Compound	Symmetry	Case	Method	Remark	Result
monoclinic ZrO2	P21/c	Si on Zr's site next to interstitial O, charge -1, spin 1/2, about C1 symmetry, nucleus: Zr with 8 O at 2.07 to 2.40 Å, 2.26 Å from the atom with the most spin	hybrid DFT (HSE06)	this charge is never the stable one; the isotropic part is numerically unsure by about 3 MHz; the isotropic part lacks core polarization	isotropic ⁹¹Zr hyperfine coupling a 11.7 MHz
dried non-crystalline SiO2 with strained, surface-exposed Si and free OH at an areal density of 1.4 nm⁻²	-	N atom (bonded to 2 C and Zr, and to Si of the surface; one of 2 alike) of intact adsorbed Zr(NMe2)4, surface concentration Γ = 0.69 nm⁻²	r²SCAN on r²SCAN+rVV10 geometries	one small patch, and a learned potential made the glass; the surface is metastable, as it has a lower form	Bader charge of N (ground state) -1.46 e; Bader charge of N (with the core hole, counting its charge) -1.29 e; adsorbate's gain of Bader electrons with the core hole (which overstates the charge transfer) 0.17; range of the initial-state N 1s shifts over the like atoms (highest less lowest) 0.11 eV
HCOO/Ru(10-15) precovered with p-cymene at a density of 0.6 nm⁻²	-	1.69 nm² cell, cymene: p-cymene	rev-vdW-DF2	the search may have missed a lower arrangement of the layer	net Bader charge on the adsorbate -0.62 e; work function change on adsorption 0.05 eV; highest harmonic wavenumber of the adsorbate 2951 cm-1
layered hexagonal (held flat) ZnS with Ca on 33.3% of the cation sites	-	stress-free, one quasi-random Zn32Ca16S48 cell	r²SCAN+rVV10	-	effective coordination number of Zn 3.6; mean bond length of Zn 2.359 Å; effective coordination number of Ca 4.8; mean bond length of Ca 2.716 Å; effective coordination number of S 3.6; mean bond length of S 2.438 Å